DFT results

Crystal; Symmetry; Method; Remark; Result
cubic calcium magnesium telluride (Ca3MgTe4); Pm-3m, No. 221; GGA-PBEsol; -; "harmonic average of the effective mass of holes over crystal directions 0.216 m₀; shear modulus (VRH average) 25.91 GPa; Hill-averaged Young's modulus 64.49 GPa; maximum zone-centre vibrational frequency of the computational cell 187.3 cm^-1; formation energy referenced to the Fm-3m phases of CaTe and MgTe 32.00 meV per atom; Hill-averaged Poisson ratio 0.245"
Ca2PtO4; Cmmm; r²SCAN; doubtful; harmonic average of the effective mass of holes over crystal directions 1.744 m₀
monoclinic silver gold iodide (AgAuI2); C2/m, No. 12; r²SCAN; -; harmonic average of the effective mass of holes over crystal directions 0.664 m₀
trigonal Rb6OPo2; P-3m1, No. 164; rev-vdW-DF2; doubtful; harmonic average of the effective mass of holes over crystal directions 0.801 m₀
monoclinic NaAgGe2H6; Pm, No. 6; TASK; -; harmonic average of the effective mass of holes over crystal directions 1.122 m₀
monoclinic Mg2BN2Cl; C2/c, No. 15; WC; -; harmonic average of the effective mass of holes over crystal directions 1.835 m₀
monoclinic Na2In2OSe3; C2, No. 5; HSE06; doubtful; harmonic average of the effective mass of holes over crystal directions 0.699 m₀
Cd2SiGePSbAs2; P1; r²SCAN; -; "harmonic average of the effective mass of holes over crystal directions 0.119 m₀; maximum zone-centre vibrational frequency of the computational cell 435.1 cm^-1; formation energy referenced to the C2 phases of Cd2Si2PSbAs2 and Cd2Ge2PSbAs2 -0.419 meV per atom"